First-principles data

| crystal | system | theory | remark | Ir–C distance in the transition state, breaking bond [Å] | abs(ν_imag) at the TS, rigid slab [cm⁻¹] | transition-state net Bader charge of the adsorbate [e] | ZPE correction to the forward barrier [eV] |
|---|---|---|---|---|---|---|---|
| the reaction Ir(MeCp)(cod)* → Ir(MeCp)* + cod* on Ir(111) precovered with 5.0 O per nm² | 1.61 nm² cell, cod: 1,5-cyclooctadiene | rev-vdW-DF2 | the barrier may be too high, as the path starts above the reactants' lowest state; DFT didn't follow the whole path | 2.33 | 158 | 0.61 | -0.17 |